| crystal | space group | case | functional | theoretical Eg [eV] | experiment |
|---|---|---|---|---|---|
| YSc5N6 | Pmmm, #47 | ε_biax = +1.6% in the (001) plane | LDA | 0.00 | - |
| germanium(IV) selenide | P-3m1, #164 | - | r2SCAN+rVV10 | 0.00 | GeSe2 (amorphous): optical gap = 2.1 eV (298 K) |
| Mg3PAs | Pmm2, #25 | ε_biax = +3% in the (010) plane | GW (G₀W₀@PBE) | 1.88 | - |
| Hf3ZrO8 | P-42m | -3.6% biaxial strain in the (001) plane, other dimensions held | LDA | 4.25 | - |
| Sn3SiO8 | Cmmm | +3% uniaxial strain along [001] | HSE06@PBE | 2.51 | - |
| Ta3VO10 | Pm | - | HSE06 | 2.91 | - |
| GaAl3As4 | Amm2 | -1.2% biaxial strain in the (100) plane | HSE06@PBE | 1.83 | unstrained Ga0.25Al0.75As (alloy, F-43m): band gap = 2.0 eV (300 K, indirect, Schottky barrier photoresponse) |
| SnTi2O6 | C2, #5 | - | PBEsol | 3.62 | - |
| Li7Pb2 | Cmmm | +0.75% uniaxial strain along [100] | PBE | 0.00 | - |
| ScGaN2 | P4/mmm | at 3 GPa | r2SCAN | 0.00 | - |
| BaPbZr2O6 | Amm2 | at 6 GPa | SCAN | 4.06 | - |
| ordered Hf0.5Zr0.5Ge0.5Si0.5O4 | I-4, #82 | - | HSE06@PBE | 6.12 | - |
| GeZrO4 | Pmmn, #59 | - | r2SCAN | 1.88 | - |
| Co2PI | P-6m2, #187 | at 15 GPa | PBEsol | 0.00 | - |
| GeSi11 | C2, #5 | shear strain of +1.5% between the [100] and [010] directions | HSE06@PBE | 1.06 | - |
| MgScSe2I | P2/m, #10 | keeping the MgAlSe2I lattice | GW (G₀W₀@PBE) | 2.28 | - |